DFT results

compound, space group, system, theory, result
marcasite-type copper diselenide (001), -, 9.5 Å thick, PBE+D3(BJ), E_vac − EF 5.09 eV
ZrTiN2, P4/mmm, "(110) surface, 6.6 Å film", DFT (PBEsol), avg. NN distance rNN 2.132 angstrom; slab thickness d between the centres of the outermost atoms 4.592 angstrom; shortest interatomic contact 1.996 angstrom